CoMn2Sb (space group F-43m), Mn_{Co}^{×}, 32-site supercell; r2SCAN (remark: doubtful: the run may have ended in a false, metastable or unconverged electronic or spin state); density of states within about 0.4 eV of the Fermi level 0.722 states/eV per atom; spin polarisation near the Fermi level -40.80 %; net spin moment of the cell 63.23 μB; largest spin moment on one atom 3.715 μB
Mo2TlO2Cl7 (space group P-1); PBEsol+DMFT; largest lasting moment of a d shell in the paramagnet 0.919 μB; largest instantaneous moment of a d shell 1.736 μB
Ba3Ag8 (space group Immm), Li substituting for Ag (site 1 of 4), 1 in 24; r2SCAN; lattice constant a 4.503 Å; lattice constant b 4.759 Å; lattice constant c 28.43 Å; mean distance from the doped site to its 4 nearest neighbours 2.736 Å; change in volume per atom -0.209 %
Cu2CaO4 (space group I4_1/a), Au_{Cu}, 1 in every 8 substituted; r2SCAN; lattice constant a 5.754 Å; lattice constant c 9.523 Å; mean distance from the doped site to its 4 nearest neighbours 1.986 Å; change in volume per atom 2.335 %